DFT results

We ran DFT (LDA) on Ba2VSbO6 in P4/mmm and found that its density of states within about 0.2 eV of the Fermi energy is 0.291 states/eV per atom, its DOS spin polarization near EF is 67.03 % and its maximum site-projected spin moment is 1.157 μB.

When LaNi2Sn2 in I4/mmm is calculated with DFT-PBE, the density is 7.728 g/cm3, the nearest-neighbor distance averaged over all atoms is 2.717 angstrom, the lattice constant a is 4.500 angstrom, the length of lattice vector c is 10.48 angstrom and the average distance from the Sn site to its 5 nearest neighbors is 2.609 angstrom. As measured, it has a = 4.461, c = 10.19 Å (CeAl2Ga2 type).

We ran DFT-PBE on BaCa2Sb2 in P-3m1 and found that its hole conductivity effective mass (directional harmonic mean) is 0.445 m_e, its Hill-averaged shear modulus GH is 17.32 GPa, its modulus of elasticity (Hill average) is 43.43 GPa, its elastic constant C11 is 52.35 GPa and its elastic constant C12 is 22.76 GPa.

When TaNbN2 in P-6 (+1.5% biaxial strain in the (0001) plane) is calculated with DFT-PBEsol, the volume is 11.5 Å³ per atom.

When Mg4SiGe in P4/mmm (-3% uniaxial strain along [100]) is calculated with DFT-PBE, the min. optical phonon freq. at Γ (imag. as negative) is 139.3 1/cm.

When NiAs-type TiAs (-0.8% biaxial strain in the (0001) plane) is calculated with PET-MAD-S 1.6 (machine-learned potential), the min. optical phonon freq. at Γ (imag. as negative) is 188.6 1/cm.

We ran vdW-DF-C09 on Sc3In2N5 in R-3m (-1% uniaxial strain along [0001]) and found that its electron band mass is 0.37 m_e.

We ran DFT-PBE on Ga3Al in I4/mmm (at 4 GPa) and found that its density of states within about 0.2 eV of the Fermi energy is 0.401 states/eV per atom and its average vF is 14.62 10⁵ m/s.

When Pb5Hf4ZrO15 in Cmm2 (+2% biaxial strain in the (001) plane) is calculated with DFT-PBE, the elastic strain energy is 7.429 meV atom⁻¹ and the average in-plane stress (tensile positive) is 3.961 GPa.

We ran r²SCAN+rVV10 on baddeleyite-type NbNO (+1.5% biaxial strain in the (001) plane) (remark: doubtful) and found that its hole conductivity effective mass (directional harmonic mean) is 1.192 m_e.

We ran DFT-PBEsol on InGa2As2Sb in Imm2 (+2% biaxial strain in the (001) plane, other dimensions held) (remark: without LO-TO splitting) and found that its highest-frequency Γ mode without LO–TO splitting is 241 1/cm.

When 1T-HfSe2 in P-3m1 is calculated with r²SCAN+rVV10, the volume is 25.2 Å³ per atom.